Calculated properties

At the PBEsol level, perovskite-type SrHfO₃ in which tin replaces 2 of the hafnium atoms in 8 formula units (one quasi-random realization, no residual stress) (remark: not checked against measurements) shows a ΔEf w.r.t. 0.75 SrHfO₃ + 0.25 SrSnO₃ (both perovskite) of -23.6 meV per formula unit.